Computed values

With r²SCAN+rVV10, we obtain for the reaction (O)2Zr(C5H5)(NMe2)* + H2O → (O)2Zr(C5H5)(OH)* + HNMe2 (co-reactant's ligand exchange; following O-H* + ZrCp(NMe2)3 → O-Zr(C5H5)(NMe2)2* + HNMe2 and then O-H* + O-Zr(C5H5)(NMe2)2* → (O)2Zr(C5H5)(NMe2)* + HNMe2; the grafted Zr is bonded to two O of the surface) on a-SiO2 surface with an areal OH density of 4.1 × 10¹⁴ cm⁻² (in-plane supercell area of 1.45 nm²) (remark: one patch of a glass that a learned potential made; the reference surface relaxed to a lower form) a saddle-point distance R(H···N) of the bond formed in the reaction of 1.43 Å, a saddle-point distance R(Zr···O) of the bond formed in the reaction of 2.32 Å, a TS bond length of the scissile O-H bond of 1.11 Å, a TS bond length of the scissile Zr-N bond of 2.20 Å and a lower bound on the imaginary barrier frequency ω‡ of 470 cm^-1.
Calculations on the reaction O-H* + O-Ta(NMe2)4* → (O)2Ta(NMe2)3* + HNMe2 (later ligand exchange; following O-H* + Ta(NMe2)5 → O-Ta(NMe2)4* + HNMe2; the grafted Ta is bonded to one O of the surface) on α-Al2O3(0001) hydroxylated to 15.3 bridging OH/nm² (in-plane supercell area of 1.37 nm²) with r²SCAN+rVV10 yield a saddle-point distance R(H···N) of the bond formed in the reaction of 1.20 Å, a saddle-point distance R(Ta···O) of the bond formed in the reaction of 2.56 Å, a TS bond length of the scissile O-H bond of 1.33 Å, a TS bond length of the scissile Ta-N bond of 2.32 Å and a lower bound on the imaginary barrier frequency ω‡ of 530 cm^-1.
Calculations on the reaction N2H4 → NHNH2* + H* (dissociative adsorption) on Re(0001) clean surface (A = 1.05 nm² per surface cell) with r²SCAN+rVV10 yield a TS bond length of the H–N bond that is cleaved of 1.45 Å and a lower-bound estimate of the transition structure's imaginary frequency of 1326 cm^-1.
With r²SCAN+rVV10, we obtain for the reaction Si-H* + SiH2(NMe2)2 → Si-SiH2(NMe2)* + HNMe2 (ligand exchange on a hydrogen-ended surface) on Si(100)-(2×1), with one H on each dimer atom (1.18 nm² cell) a saddle-point distance R(H···N) of the bond formed in the reaction of 1.04 Å, a silicon-silicon distance at the transition state for the bond the reaction forms of 3.09 Å, a TS bond length of the scissile Si-H bond of 2.36 Å and a TS bond length of the scissile Si-N bond of 1.90 Å.